Computed values

formula; space group; functional; volume-normalized absorption cross section of a small nanosphere in water (400–700 nm) [μm²/μm³]; volume-normalized absorption cross section of a small nanosphere in water (700–1350 nm) [μm²/μm³]
ScZr; Pmmn, orthorhombic; r2SCAN; 14; 5.3
BaCaSn3; Cmce, orthorhombic; r2SCAN; 13; 3.6